sapphire (Al₂O₃), La_Al-V_O complex, charge -1, spin 1/2, about C1 symmetry, nucleus: Al with 5 O at 1.87 to 2.06 Å, 2.96 Å from the atom with the most spin by DD-PBE0 on HSE06 geometries → ²⁷Al C_Q -9.49 MHz, N↑ − N↓ in the atom's Voronoi cell 0.008 electrons
monoclinic ZrO₂, Al_Zr-Fᵢ complex, charge -1, spin 1/2, about C1 symmetry, nucleus: Al with 5 O at 1.83 to 2.14 Å, part of the defect, 3.62 Å from the atom with the most spin by PBEsol on HSE06 geometries (remark: this charge is never the stable one) → ²⁷Al C_Q 6.68 MHz, N↑ − N↓ in the atom's Voronoi cell 0.000 electrons
diamond (C), Al_C-O_C complex, charge 0, spin 1/2, about Cs symmetry, nucleus: Al with 1 O at 1.71 Å and 3 C at 1.77 to 1.80 Å, part of the defect, 2.66 Å from the atom with the most spin by DFT-HSE06 → ²⁷Al C_Q 23.6 MHz, nuclear quadrupole coupling asymmetry η 0.13, N↑ − N↓ in the atom's Voronoi cell 0.007 electrons, N_d↑ − N_d↓ in the atom's PAW sphere 0.001 electrons
w-AlN, Si_Al-Nᵢ complex, charge -1, spin 1/2, about C1 symmetry, nucleus: Al with 4 N at 1.89 to 1.91 Å, 2.69 Å from the atom with the most spin by DFT-HSE06 (remark: this charge is never the stable one) → ²⁷Al C_Q -1.46 MHz, nuclear quadrupole coupling asymmetry η 0.73, N↑ − N↓ in the atom's Voronoi cell 0.093 electrons, PAW-sphere p spin population of the atom 0.011 electrons, N_d↑ − N_d↓ in the atom's PAW sphere 0.013 electrons